Simulation summary

According to SOGGA, MnP-type PdGe (space group Pnma) (remark: doubtful: it includes the strain energy of another functional's geometry) has a heat of formation of -0.5 eV/atom. According to DFT-r2SCAN, Y2Ir6Al3B (space group P-6m2) has a heat of formation of -0.8 eV/atom. At the DFT-PBEsol level, RhPt3Zn4 (space group P4/mmm) shows a heat of formation of -0.5 eV/atom. At the DFT-HSE06 level, Ti2IrGe2 (space group C2/m) (remark: doubtful: it includes the strain energy of another functional's geometry) shows a heat of formation of -0.7 eV/atom. According to optPBE-vdW, V2NiPt3Si6 (space group Fmm2) (remark: doubtful: it includes the strain energy of another functional's geometry) has a heat of formation of -0.3 eV/atom. At the DFT-HSE06 level, Ti3AuAl2 (space group Cmmm) (remark: doubtful: it includes the strain energy of another functional's geometry) shows a heat of formation of -0.5 eV/atom. At the DFT-HSE06 level, Y4Sc3 (space group I4/mmm) (remark: doubtful: it includes the strain energy of another functional's geometry) shows a heat of formation of 0.1 eV/atom. At the DFT-r2SCAN level, Ba2Sn3O8 (space group C2/m) shows a heat of formation of -2.3 eV/atom. At the r2SCAN+D4 level, CdZn4S4Se (space group I-4m2) shows a heat of formation of -1.0 eV/atom. According to MACE-MPA-0 (machine-learned potential), ZrPd3Hg4 (space group I4/mmm) has a heat of formation of -0.1 eV/atom. At the DFT-HSE06 level, TaAu5 (space group P-62m) (remark: doubtful: it includes the strain energy of another functional's geometry) shows a heat of formation of 0.0 eV/atom. According to DFT (LDA), TaPd (space group P4/mmm) (remark: doubtful: it includes the strain energy of another functional's geometry) has a heat of formation of -0.3 eV/atom. At the DFT (LDA) level, Hf2Ag5Au3 (space group Amm2) shows a heat of formation of -0.1 eV/atom. According to BEEF-vdW, nickel arsenide sulfide (space group Pca21) (remark: doubtful: it includes the strain energy of another functional's geometry) has a heat of formation of -0.3 eV/atom. At the DFT-PBEsol level, Li3AgCu2P2S8 (space group C2) shows a heat of formation of -0.6 eV/atom. At the N12 level, Tl4CdHgSe4 (space group P2/m) shows a heat of formation of -0.2 eV/atom.